First-principles data

| Compound | Space group | System | Theory | Result |
|---|---|---|---|---|
| tetragonal Fe1 Pt1 Ti2 | P4/mmm | Zr substituting for Ti (Zr_Ti), 1 in 16 | DFT-r2SCAN | cell parameter a 2.881 Å; cell parameter along the c axis 6.882 Å; average nearest-neighbor distance at the 13-coordinate dopant site 2.838 Å; lattice volume change on a per-atom basis 1.430 % |
| D022 niobium trialuminide | - | Hg substituting for Al (Hg_Al) (site 2 of 2), 1 in 27 | DFT-r2SCAN | cell parameter a 3.839 Å; cell parameter along the c axis 8.645 Å; average nearest-neighbor distance at the 12-coordinate dopant site 2.861 Å; lattice volume change on a per-atom basis 1.007 % |